Q: What does DFT-r2SCAN give for Li$_{12}$As$_2$BiP (space group Imm2) (uniaxially strained by -2.4% along [010])?
A: The longest Bi bond length in the first coordination shell is 2.928 Å and the ⟨ε$_⊥$⟩ is 0.076 %.

Task: estimate the PET-MAD-S 1.6 (machine-learned potential) result for MgCd2SnO4 (space group Imm2).
Answer: volume 16.5 Å3/atom

Task: estimate the DFT (LDA) result for MoAsP (space group Pca2$_1$).
Answer: density of electronic states g(E) within roughly 0.4 eV on either side of the Fermi level 0.253 states/eV per atom

Q: What does DFT (LDA) give for SrPbMo$_2$O$_8$ (space group I-4) (uniaxially strained by +0.8% along [001])?
A: The calculated bandgap energy is 3.23 eV.

Q: What does HSEsol give for Ag$_6$Si (space group R-3m)?
A: The density of electronic states g(E) within roughly 0.2 eV on either side of the Fermi level is 0.226 states/eV per atom.

Q: What does DFT-PBEsol give for InGa$_3$As$_3$P (space group R3m)?
A: The calculated bandgap energy is 0.35 eV.

Task: estimate the PET-OMAD-S (machine-learned potential) result for Cu$_2$SnP$_2$ (space group I-42d) (remark: without LO-TO splitting).
Answer: ω$_{max}$(Γ) 363 1/cm

Task: estimate the DFT-r2SCAN result for YRu$_3$AlSn (space group P6$_3$/mmc) (+1.2% isotropic strain within the (0001) plane).
Answer: volume 18.4 Å3/atom

Q: What does MACE-MPA-0 (machine-learned potential) give for Ir$_5$Ni (space group Pm) (at a pressure of 4 GPa)?
A: The volume is 13.8 Å3/atom.

Q: What does AM05 give for RuCo4Ni5 (space group P3m1) (remark: doubtful: it includes the strain energy of another functional's geometry)?
A: The ΔH$_f$ is 0.06 eV atom⁻¹.

Q: What does SevenNet-0 (machine-learned potential) give for MoNbRu$_4$Co$_2$ (space group Pmm2)?
A: The Voigt–Reuss–Hill shear modulus is 37.98 GPa, the Young's modulus (Voigt–Reuss–Hill average) is 108.0 GPa, the isotropic Poisson ratio (VRH) is 0.422, the longitudinal sound velocity v$_l$ (polycrystalline) is 5.142 km/s, the speed of sound (shear waves, polycrystal) is 1.890 km/s and the Debye temperature Θ$_D$ from the average sound velocity is 265.8 K.

Task: estimate the SevenNet-l3i5 (machine-learned potential) result for Ti$_2$RuNi$_2$Si$_5$ (space group I4mm) (ordered, space group I4mm, 69% unlike pairs) (remark: doubtful: it relaxed to a cell whose proportions differ from the given one's by over 8%).
Answer: maximum phonon frequency at Γ (simulation cell) 369.2 1/cm and energy relative to the P4/mmm ordering 43.02 meV per atom